At the r²SCAN+rVV10 level, a (0001) slab of Y2O3 (yttrium oxide) [R-3c, No. 167] (slab thickness = 10.1 Å) shows a surface formation energy of 1.8 J m-2. When Y2O3 (cubic, Ia-3) is measured, the mean surface energy is 1.66 J/m² (surface enthalpy).
At the PBE+D3 level, the point defect Te_{Se} (q = 0) in tetradymite-type Sb2SeTe2 (+2% biaxial (0001) strain, 35-atom supercell, elemental reference states) (remark: doubtful: it includes the strain energy of another functional's geometry) shows an E_form of 0.6 eV.
At the DFT-PBE level, ScInAl2O6 [R3, No. 146] shows a volumetric mass density of 4.849 g/cc, an avg. NN distance rNN of 1.983 angstrom, a unit-cell parameter a of 5.170 angstrom, a lattice parameter c of 13.74 angstrom, an average distance d_avg from In to the 6 nearest atoms of 2.203 angstrom and an average distance d_avg from Sc to the 6 nearest atoms of 2.121 angstrom.
According to DFT-r2SCAN, the point defect Zr_{Hf} in HfTa2C3 [I4/mmm, No. 139] (doped with 20% zirconium) has a unit-cell parameter a of 3.199 angstrom, a lattice parameter c of 13.55 angstrom, a mean dopant-site bond length (CN = 6) of 2.288 angstrom and a ΔV/V (per-atom volumes) of 0.309 %.